Simulation summary

At the HSE06 on r2SCAN+rVV10 geometries level, ZB GaN containing 8.33% yttrium (cation basis) (fully relaxed Ga44Y4N48 supercell, one special quasi-random structure) (remark: not checked against measurements) shows a valence band edge relative to the wurtzite VBM, with levels aligned at the anions of -0.02 eV and a CBM relative to wurtzite CBM (aligned at the anions) of -0.15 eV.
At the HSE06 on r2SCAN+rVV10 geometries level, ZB Al0.67Sc0.33N containing 16.7% gadolinium (cation basis) (fully relaxed Al24Sc16Gd8N48 supercell, one special quasi-random structure) (remark: not checked against measurements; 4f levels left out) shows a valence band edge relative to the wurtzite VBM, with levels aligned at the anions of -0.07 eV and a CBM relative to wurtzite CBM (aligned at the anions) of -0.43 eV.
According to HSE06 on r2SCAN+rVV10 geometries, (Mg, Hf) co-doped layered hexagonal GaN with 16.7% Mg and 16.7% Hf on the cation sites, layers held flat (fully relaxed Ga32Mg8Hf8N48 supercell, one special quasi-random structure) (remark: not checked against measurements) has a valence band edge relative to the wurtzite VBM, with levels aligned at the anions of 0.42 eV and a CBM relative to wurtzite CBM (aligned at the anions) of 0.10 eV.
At the HSE06 on r2SCAN+rVV10 geometries level, layered hexagonal (held flat) GaN with Mg on 16.7% of the cation sites and Zr on 16.7% of the cation sites (stress-free, one quasi-random Ga32Mg8Zr8N48 cell) (remark: not checked against measurements) shows a valence band edge relative to the wurtzite VBM, with levels aligned at the anions of 0.45 eV and a CBM relative to wurtzite CBM (aligned at the anions) of -0.09 eV.
According to HSE06 on r2SCAN+rVV10 geometries, zinc blende Al0.75Sc0.25N with La on 4.17% of the cation sites (stress-free, one quasi-random Al34Sc12La2N48 cell) (remark: not checked against measurements) has a valence band edge relative to the wurtzite VBM, with levels aligned at the anions of -0.01 eV and a CBM relative to wurtzite CBM (aligned at the anions) of -0.64 eV.
At the HSE06 on r2SCAN+rVV10 geometries level, ZB GaN containing 4.17% calcium and 2.08% niobium (cation basis) (fully relaxed Ga45Ca2NbN48 supercell, one special quasi-random structure) (remark: not checked against measurements) shows a valence band edge relative to the wurtzite VBM, with levels aligned at the anions of 0.42 eV and a CBM relative to wurtzite CBM (aligned at the anions) of -0.19 eV.
At the HSE06 on r2SCAN+rVV10 geometries level, the layered hexagonal polymorph of Al0.67Sc0.33N (kept unbuckled) with beryllium on 6.25% of the metal sites and 2.08% of the nitrogen sites vacant for charge balance (fully relaxed Al29Sc16Be3N47 supercell, one special quasi-random structure) (remark: not checked against measurements) shows a valence band edge relative to the wurtzite VBM, with levels aligned at the anions of 1.14 eV and a CBM relative to wurtzite CBM (aligned at the anions) of -0.34 eV.
According to HSE06 on r2SCAN+rVV10 geometries, (Sr, Zr) co-doped layered hexagonal GaN with 8.33% Sr and 8.33% Zr on the cation sites, layers held flat (fully relaxed Ga40Sr4Zr4N48 supercell, one special quasi-random structure) (remark: not checked against measurements) has a valence band edge relative to the wurtzite VBM, with levels aligned at the anions of 0.31 eV and a CBM relative to wurtzite CBM (aligned at the anions) of -0.12 eV.